First-principles data

ordered Zr₀.₂₅Ti₀.₇₅Te₂ (space group R3̄m) by rVV10 → stiffness matrix element C33 37.96 GPa, stiffness matrix element C44 4.74 GPa, Poisson's ratio (Voigt–Reuss–Hill average) 0.323
Sc8CS4 (space group R-3m) by HSE12s → stiffness matrix element C33 174.9 GPa, stiffness matrix element C44 58.23 GPa, Poisson's ratio (Voigt–Reuss–Hill average) 0.247
V₄Ru₄Ir₅ (space group I4/m) by PBEsol → stiffness matrix element C33 462.8 GPa, stiffness matrix element C44 202.2 GPa, Poisson's ratio (Voigt–Reuss–Hill average) 0.285, longitudinal sound velocity v_l (polycrystalline) 5.934 km/s, v_t (polycrystal) 3.252 km/s, elastic Debye temperature θ_D 453.1 K
Ni₉Si₂Sb (space group P4/mmm) by HISS → stiffness matrix element C33 333.8 GPa, stiffness matrix element C44 124.5 GPa, Poisson's ratio (Voigt–Reuss–Hill average) 0.303
Hf₂Cr₃Ir (space group P6₃/mmc) by PBEsol → stiffness matrix element C33 368.8 GPa, stiffness matrix element C44 94.11 GPa, Poisson's ratio (Voigt–Reuss–Hill average) 0.337
Fr₃K₂AgP₂ (space group R3̄m) by PBEsol → stiffness matrix element C33 42.68 GPa, stiffness matrix element C44 6.32 GPa, frequency of the highest optical mode at Γ in the computed cell 261.1 cm-1, Poisson's ratio (Voigt–Reuss–Hill average) 0.304, longitudinal sound velocity v_l (polycrystalline) 2.385 km/s, v_t (polycrystal) 1.266 km/s
Nb₂RhAl₃ (space group P6₃/mmc) by PBEsol → stiffness matrix element C33 301.1 GPa, stiffness matrix element C44 104.0 GPa, Poisson's ratio (Voigt–Reuss–Hill average) 0.259, longitudinal sound velocity v_l (polycrystalline) 6.772 km/s, v_t (polycrystal) 3.865 km/s, elastic Debye temperature θ_D 516.1 K
Hf₆PtSe₂ (space group P6̄2m) by PBEsol → stiffness matrix element C33 203.6 GPa, stiffness matrix element C44 69.95 GPa, Poisson's ratio (Voigt–Reuss–Hill average) 0.316, longitudinal sound velocity v_l (polycrystalline) 4.023 km/s, v_t (polycrystal) 2.089 km/s, elastic Debye temperature θ_D 260.8 K
Zr₄InGeN₂ (space group P6̄m2) by PBEsol → stiffness matrix element C33 243.3 GPa, stiffness matrix element C44 102.8 GPa, Poisson's ratio (Voigt–Reuss–Hill average) 0.276, longitudinal sound velocity v_l (polycrystalline) 5.967 km/s, v_t (polycrystal) 3.320 km/s, elastic Debye temperature θ_D 434.5 K
Ca₂ZnNAs (space group P4/mmm) by PBEsol → stiffness matrix element C33 175.1 GPa, stiffness matrix element C44 57.05 GPa, Poisson's ratio (Voigt–Reuss–Hill average) 0.211
Sc₂SbTe (space group P6₃/mmc) by PBEsol → stiffness matrix element C33 113.7 GPa, stiffness matrix element C44 64.24 GPa, Poisson's ratio (Voigt–Reuss–Hill average) 0.260, longitudinal sound velocity v_l (polycrystalline) 4.685 km/s, v_t (polycrystal) 2.669 km/s, elastic Debye temperature θ_D 304.0 K
BaZnAlSi2 (space group I-4m2) by PBEsol → stiffness matrix element C33 80.28 GPa, stiffness matrix element C44 47.64 GPa, Poisson's ratio (Voigt–Reuss–Hill average) 0.303, longitudinal sound velocity v_l (polycrystalline) 4.791 km/s, v_t (polycrystal) 2.546 km/s, elastic Debye temperature θ_D 310.7 K
Ti4CrPd3 (space group P4/mmm) by PBEsol → stiffness matrix element C33 211.6 GPa, stiffness matrix element C44 69.87 GPa, Poisson's ratio (Voigt–Reuss–Hill average) 0.376, longitudinal sound velocity v_l (polycrystalline) 5.428 km/s, v_t (polycrystal) 2.420 km/s, elastic Debye temperature θ_D 331.9 K
HfRhAs (space group P-62m) by PBEsol → stiffness matrix element C33 274.9 GPa, stiffness matrix element C44 95.01 GPa, Poisson's ratio (Voigt–Reuss–Hill average) 0.340, longitudinal sound velocity v_l (polycrystalline) 4.841 km/s, v_t (polycrystal) 2.386 km/s, elastic Debye temperature θ_D 316.8 K
Hf₃S₂SeTe₃ (space group R3) by rVV10 → stiffness matrix element C33 40.48 GPa, stiffness matrix element C44 10.37 GPa, Poisson's ratio (Voigt–Reuss–Hill average) 0.242
Cs₂TaBr₆ (space group P3̄m1) by PBEsol → stiffness matrix element C33 18.64 GPa, stiffness matrix element C44 2.98 GPa, Poisson's ratio (Voigt–Reuss–Hill average) 0.288, longitudinal sound velocity v_l (polycrystalline) 1.991 km/s, v_t (polycrystal) 1.086 km/s, elastic Debye temperature θ_D 112.0 K
Pt₂AuZn₇ (space group P3m1) by PBEsol → stiffness matrix element C33 168.2 GPa, stiffness matrix element C44 4.11 GPa, Poisson's ratio (Voigt–Reuss–Hill average) 0.459
V₄MoIr₅ (space group P4/mmm) by PBEsol → stiffness matrix element C33 449.4 GPa, stiffness matrix element C44 175.0 GPa, Poisson's ratio (Voigt–Reuss–Hill average) 0.301, longitudinal sound velocity v_l (polycrystalline) 5.701 km/s, v_t (polycrystal) 3.044 km/s, elastic Debye temperature θ_D 423.5 K
Nb₅V₃C₃N₅ (space group P3m1) by PBEsol → stiffness matrix element C33 822.9 GPa, stiffness matrix element C44 165.8 GPa, Poisson's ratio (Voigt–Reuss–Hill average) 0.242
Pd₄Ag₃Ga (space group I4/mmm) by PBEsol → stiffness matrix element C33 179.1 GPa, stiffness matrix element C44 83.31 GPa, Poisson's ratio (Voigt–Reuss–Hill average) 0.374, longitudinal sound velocity v_l (polycrystalline) 4.418 km/s, v_t (polycrystal) 1.985 km/s, elastic Debye temperature θ_D 269.0 K
BaRhPt₂Ga₄ (space group R3̄m) by PBEsol → stiffness matrix element C33 109.8 GPa, stiffness matrix element C44 36.79 GPa, Poisson's ratio (Voigt–Reuss–Hill average) 0.329, longitudinal sound velocity v_l (polycrystalline) 3.692 km/s, v_t (polycrystal) 1.862 km/s, elastic Debye temperature θ_D 234.1 K
La₂PdAgGe₂ (space group P6̄m2) by PBEsol → stiffness matrix element C33 82.55 GPa, stiffness matrix element C44 34.42 GPa, Poisson's ratio (Voigt–Reuss–Hill average) 0.337, longitudinal sound velocity v_l (polycrystalline) 4.015 km/s, v_t (polycrystal) 1.991 km/s, elastic Debye temperature θ_D 234.4 K
ScPtGa (space group P6̄2m) by HSE06 → stiffness matrix element C33 149.5 GPa, stiffness matrix element C44 58.25 GPa, Poisson's ratio (Voigt–Reuss–Hill average) 0.327
Fr₃Ag₃Sb₂ (space group R3̄m) by N12 → stiffness matrix element C33 29.71 GPa, stiffness matrix element C44 7.96 GPa, Poisson's ratio (Voigt–Reuss–Hill average) 0.304, longitudinal sound velocity v_l (polycrystalline) 1.915 km/s, v_t (polycrystal) 1.016 km/s, elastic Debye temperature θ_D 100.3 K
ordered SnSi₁.₅Ge₁.₅C (space group I4̄m2) by PBEsol → stiffness matrix element C33 126.0 GPa, stiffness matrix element C44 61.74 GPa, Poisson's ratio (Voigt–Reuss–Hill average) 0.323, theoretical Vickers hardness (H_v, empirical model) 5.826 GPa, longitudinal sound velocity v_l (polycrystalline) 5.409 km/s, v_t (polycrystal) 2.767 km/s
RuCu8 (space group I4/mmm) by r2SCAN → stiffness matrix element C33 204.2 GPa, stiffness matrix element C44 89.92 GPa, Poisson's ratio (Voigt–Reuss–Hill average) 0.368, longitudinal sound velocity v_l (polycrystalline) 5.054 km/s, v_t (polycrystal) 2.307 km/s, elastic Debye temperature θ_D 340.4 K
ZrTaAg (space group P4/nmm) by PBEsol → stiffness matrix element C33 184.7 GPa, stiffness matrix element C44 70.33 GPa, Poisson's ratio (Voigt–Reuss–Hill average) 0.336, longitudinal sound velocity v_l (polycrystalline) 4.360 km/s, v_t (polycrystal) 2.169 km/s, elastic Debye temperature θ_D 273.2 K
Al2PAs (space group I-42d) by PBEsol → stiffness matrix element C33 117.5 GPa, stiffness matrix element C44 55.46 GPa, frequency of the highest optical mode at Γ in the computed cell 422.5 cm-1, Poisson's ratio (Voigt–Reuss–Hill average) 0.273, theoretical Vickers hardness (H_v, empirical model) 6.419 GPa, longitudinal sound velocity v_l (polycrystalline) 6.663 km/s
BaCaSb (space group P4/nmm) by PBEsol → stiffness matrix element C33 55.40 GPa, stiffness matrix element C44 1.39 GPa, Poisson's ratio (Voigt–Reuss–Hill average) 0.387
Sc3RuGa2Al3 (space group P-62m) by r2SCAN → stiffness matrix element C33 189.2 GPa, stiffness matrix element C44 88.70 GPa, Poisson's ratio (Voigt–Reuss–Hill average) 0.225, longitudinal sound velocity v_l (polycrystalline) 6.480 km/s, v_t (polycrystal) 3.859 km/s, elastic Debye temperature θ_D 489.1 K
La2InGe2 (space group P4/mbm) by PBEsol → stiffness matrix element C33 116.5 GPa, stiffness matrix element C44 58.60 GPa, Poisson's ratio (Voigt–Reuss–Hill average) 0.267, longitudinal sound velocity v_l (polycrystalline) 3.971 km/s, v_t (polycrystal) 2.239 km/s, elastic Debye temperature θ_D 252.3 K
HfZrN2 (space group P-6m2) by HSE06 → stiffness matrix element C33 592.9 GPa, stiffness matrix element C44 126.1 GPa, Poisson's ratio (Voigt–Reuss–Hill average) 0.242